Calculated properties

| Formula | Symmetry | System | Theory | Remark | Result |
|---|---|---|---|---|---|
| TaS2 (tantalum disulfide) | R-3m | Bi_Ta, 1 in 8 | r2SCAN-L | - | density of states within about 0.4 eV of the Fermi level 0.446 states/eV per atom |
| Al6Mn | Cmcm | Fe_Mn, 1 in 4 | BEEF-vdW | - | density of states within about 0.4 eV of the Fermi level 0.324 states/eV per atom |
| CoGaZr4 | P4/mcc | neutral V_Co, 24-atom cell | DFT (r2SCAN) | - | density of states within about 0.4 eV of the Fermi level 1.216 states/eV per atom |
| CaLa6Te8 | I4/mmm | - | TM | doubtful | density of states within about 0.4 eV of the Fermi level 0.451 states/eV per atom |
| LaAg2Zn10 | P-1 | neutral Zn vacancy (next to 2 Ag, 1 La and 11 Zn), 26-atom cell | DFT (r2SCAN) | doubtful | density of states within about 0.4 eV of the Fermi level 0.370 states/eV per atom |
| Pd5SiY | P4/mmm | Au_Pd (12-fold site), 1 in 20 | r2SCAN+rVV10 | - | density of states within about 0.4 eV of the Fermi level 0.182 states/eV per atom |
| AuCuMg4Rh2 | R-3m | neutral V_Rh, 32-atom cell | DFT (r2SCAN) | - | density of states within about 0.4 eV of the Fermi level 0.380 states/eV per atom |
| C2GeSi2Sn | P63mc | neutral Sn_Ge, 36-atom cell | r2SCAN+SOC | - | density of states within about 0.4 eV of the Fermi level 0.142 states/eV per atom |
| Chevrel-phase Mo6Se8Y | - | - | vdW-DF-C09 | - | density of states within about 0.4 eV of the Fermi level 0.335 states/eV per atom |
| Al2C2CrTa3 | P3m1 | - | DFT (r2SCAN) | - | density of states within about 0.4 eV of the Fermi level 0.414 states/eV per atom |
| Pd2SnTe3Se3 | Cm | neutral Pd-on-Se antisite (next to 3 Pd), 27-atom cell | DFT (PBEsol) | doubtful | density of states within about 0.4 eV of the Fermi level 0.445 states/eV per atom |
| AuY2Zn | P4/mmm | neutral Au_Zn, 32-atom cell | DFT (LDA) | - | density of states within about 0.4 eV of the Fermi level 0.753 states/eV per atom |
| BLaNi4 | P6/mmm | Ga_B, 1 in 6 | DFT (r2SCAN) | - | density of states within about 0.4 eV of the Fermi level 0.580 states/eV per atom |
| Co5Pd4Ni | P3m1 | Pt substituting for Co (site 3 of 5), 5% Pt | DFT (PBEsol) | - | density of states within about 0.4 eV of the Fermi level 1.062 states/eV per atom; spin polarisation near the Fermi level -64.24 %; net spin moment of the cell 42.6 μB; largest spin moment on one atom 1.958 μB |
| D03 Fe3Ga | - | Ge_Fe (next to 8 Fe), 4.17% Ge | DFT (PBEsol) | - | density of states within about 0.4 eV of the Fermi level 1.017 states/eV per atom; spin polarisation near the Fermi level -27.53 %; net spin moment of the cell 42.59 μB; largest spin moment on one atom 2.476 μB |
| AlCu3GaY2 | Cm | - | DFT (LDA) | - | density of states within about 0.4 eV of the Fermi level 0.554 states/eV per atom; energy of mixing from Y2Cu3Ga2 and Y2Cu3Al2 in the C2/m structure 3.301 meV/atom |
| C2SV4Zn | P-6m2 | - | hybrid DFT (HSE06) | - | density of states within about 0.4 eV of the Fermi level 0.460 states/eV per atom |
| BaFe2O6Sr | P4/mmm | neutral V_Sr, 40-atom cell | PBEsol+SOC | - | density of states within about 0.4 eV of the Fermi level 0.365 states/eV per atom; net spin moment of the cell 29.04 μB; largest spin moment on one atom 2.843 μB; largest orbital moment on one atom, in size 0.018 μB |
| Ba3Sr4 | I4/mmm | Ta_Sr (next to 6 Ba and 8 Sr), 1 in 20 | vdW-DF3-opt2 | - | density of states within about 0.4 eV of the Fermi level 1.605 states/eV per atom |
| BaLi2Mg2Si2 | R-3m | Au_Li, 1 in 14 | BEEF-vdW | - | density of states within about 0.4 eV of the Fermi level 0.175 states/eV per atom |
| Al3Pt5 | Pbam | Ni_Al (next to 2 Al and 10 Pt), 1 in 12 | MS1 | doubtful: the average over energy may be far from the value at the Fermi level itself, and can even change the other way | density of states within about 0.4 eV of the Fermi level 0.354 states/eV per atom |
| Sb3SnTe4Y8 | R-3m | - | hybrid DFT (HSE06) | - | density of states within about 0.4 eV of the Fermi level 0.305 states/eV per atom; shear modulus (Hill average) 37.72 GPa; Young's modulus (Hill average) 94.15 GPa; elastic constant C11 111.0 GPa; elastic constant C12 32.40 GPa; elastic constant C13 45.08 GPa |
| Co2P2Ta | P-3m1 | Te_P, 1 in 12 | r2SCAN+SOC | - | density of states within about 0.4 eV of the Fermi level 0.580 states/eV per atom |
| ScNbSi | I4/mmm | neutral Nb vacancy, 30-atom cell | hybrid DFT (HSE06) | - | density of states within about 0.4 eV of the Fermi level 0.655 states/eV per atom |